Q: What does WC give for In at the Si position (In_Si) (next to 4 Ge) in Si4CGe3 [R3m, rhombohedral] (25% In doping)?
A: The density of states within about 0.4 eV of the Fermi level is 0.190 states/eV per atom.

Q: What does DFT-PBE give for the (010) surface of BaAg2TiSe4 [I222] (7.5 Å film)?
A: The electron affinity is 4.3 eV.

Task: estimate the DFT-PBE result for In2AlBO6 [R32, rhombohedral].
Answer: static dielectric constant 20

In the lab, Ga2O3 (C2/m) shows an electron affinity of 4 eV (approximate).
Task: estimate the PBE+D3(BJ) result for a (0001) slab of alpha-Ga2O3 (slab thickness = 6.7 Å).
Answer: electron affinity 4.1 eV

Task: estimate the DFT-r2SCAN result for N at the S position (N_S) (site 3 of 3) in ordered SnS1.5Se0.5 [Imm2, orthorhombic] (1-in-12 replacement).
Answer: theoretical widest gap near the Fermi level 0.913 eV and theoretical gap between filled and empty levels 0.913 eV

Q: What does PBE0@PBE give for a (11-20) slab of K4ZnAs2 [R-3m, rhombohedral] (slab thickness = 11.4 Å)?
A: The theoretical smallest direct gap is 1.785 eV.

Q: What does WC give for RbKSn2O3 [R-3m, rhombohedral] (remark: doubtful: it includes the strain energy of another functional's geometry)?
A: The formation energy is -1.4 eV per atom.

Q: What does PBE+U give for a sheet of CdNiCl4 [C2/m] (1 layer)?
A: The net magnetic moment is 0.3 μB per atom.

Q: What does DFT-HSE06 give for a two-dimensional crystal of YScCl6 [R3, rhombohedral] (thickness of 2 layers) (remark: doubtful: the reference from which the result counts may be unsound)?
A: The ionization potential is 9.2 eV.

Task: estimate the DFT-PBE result for the (100) surface of Bi2O2Te [I4/mmm] (3.9 Å film).
Answer: ionization potential 4.5 eV

Task: estimate the DFT-PBEsol result for Se substituting for P in Ga2Al2N3P [P3m1] (1 in 4).
Answer: substitution energy 0.3 eV

Q: What does DFT-PBEsol give for a (10-10) slab of Mg5In [P-62m, hexagonal] (slab thickness = 9.6 Å)?
A: The surface energy is 0.8 J/m².

Q: What does HSE06@PBE give for the (10-10) surface of Al6SbP2As3 [P31m] (12.0 Å film)?
A: The ionization potential is 5.8 eV.

Q: What does MACE-MPA-0 (machine-learned potential) give for NaLiCdSiO4 [Pmm2, orthorhombic]?
A: The formation energy is -1.9 eV per atom.

Task: estimate the DFT-r2SCAN result for Ag substituting for Mg in Mg2Sc [P63/mmc] (1 in 16).
Answer: substitution energy -0.1 eV

Q: What does DFT-PBEsol give for a (0001) slab of ilmenite MgTiO3 (slab thickness = 4.6 Å)?
A: The surface energy is 1.2 J/m².

As measured, InN (P63mc) has an electron affinity of 5.8 eV.
Q: What does AM05 give for a (11-20) slab of wurtzite InN [P63mc, hexagonal] (slab thickness = 9.0 Å)?
A: The electron affinity is 4.9 eV.

Task: estimate the vdW-DF-cx result for CaZnCu4 [Cmmm, orthorhombic].
Answer: formation energy -0.2 eV per atom

Q: What does DFT-PBEsol give for a (0 1 0) slab of HfTa3 [Cmmm, orthorhombic] (slab thickness = 9.5 Å)?
A: The work function is 4.5 eV.

Q: What does DFT-PBEsol give for ordered In0.4Al0.4Ga0.2As0.8Sb0.2 [Cm, monoclinic]?
A: The formation energy is -0.2 eV per atom.

Q: What does DFT-r2SCAN give for a neutral B interstitial (B_i) in hcp Cu [P63/mmc, hexagonal] (36-atom cell, chemical potentials of the pure elements) (remark: doubtful)?
A: The formation energy is 1.7 eV.

Task: estimate the MACE-MPA-0 (machine-learned potential) result for W2CoPtP2 [Pmn21, orthorhombic].
Answer: shear modulus (Hill average) 37.93 GPa and Young's modulus (Hill average) 108.3 GPa

Q: What does DFT-PBEsol give for InGa4As2P3 [P1]?
A: The formation energy is -0.3 eV per atom.

Task: estimate the PBE+D3(BJ) result for In substituting for Hf in HfTe2 [P-3m1] (1 in 9).
Answer: density of states within about 0.4 eV of the Fermi level 0.309 states/eV per atom